Simulation summary

gas-phase ion-pair dissociation e⁻ + MoSF$_{3}$ → MoF$_{3}$⁺ + S⁻ + e⁻ by r2SCAN-D4//ωB97X-D3(BJ) (remark: not checked against measurements) → thermochemical threshold energy at 0 K 11.40 eV
gas-phase dissociative ionization e⁻ + AlH(OMe)2 → AlH(OMe) + OCH3⁺ (rearranged) + 2 e⁻ by r2SCAN-D4//ωB97X-D3(BJ) (remark: not checked against measurements) → thermochemical threshold energy at 0 K 12.05 eV
the gas-phase dissociative ionization e⁻ + Mo(CO)3(PH3) → Mo(CO)2(PH3)⁺ + CO + 2 e⁻ by r2SCAN-D4//ωB97X-D3(BJ) (remark: not checked against measurements; a ground state's spin is unsure) → thermochemical threshold energy at 0 K 9.34 eV
the gas-phase dissociative electron attachment e⁻ + SiMe(SiH3) → SiMe⁻ + SiH3 by r2SCAN-D4//ωB97X-D3(BJ) (remark: not checked against measurements) → thermochemical threshold energy at 0 K 1.40 eV